PtGa15Sn8O32 [P1] was studied in r2SCAN, where its V/N equals 14.9 Å3/atom.
Within r2SCAN, YWN3 [C2/c] is found to have a V/N of 15.2 Å3/atom.
Within r²SCANh, ordered Al2SiTe0.125Se0.875 [I-4, no. 82] is found to have a V/N of 23.7 Å3/atom.
Within HSE06, HfOS [P213, no. 198] is found to have a V/N of 15.2 Å3/atom.
Within r²SCAN+rVV10, ordered Mg0.25Cd0.5Zn0.25Te [I-4, no. 82] (no spin) is found to have a V/N of 32.5 Å3/atom.
Ti8O13 [R-3, no. 148] was studied in r2SCAN, where its V/N equals 11.5 Å3/atom.
InNi3 [Pm-3m, no. 221] was studied in PBEsol, where its V/N equals 12.5 Å3/atom.
Al36TaTi36Zr35 [R-3m, no. 166] (no spin) was studied in r2SCAN, where its V/N equals 18.5 Å3/atom.
Ti3CBi [Pm-3m, no. 221] was studied in r²SCAN+rVV10, where its V/N equals 15.7 Å3/atom.
Within r2SCAN, Sc2AsSe [P63/mmc, no. 194] is found to have a V/N of 20.6 Å3/atom.
Within HSE06, pyrochlore Lu2Ti2O7 [Fd-3m] is found to have a V/N of 11.3 Å3/atom.
VNb2Mg2O8 [C2/c, no. 15] was studied in r2SCAN, where its V/N equals 11.1 Å3/atom.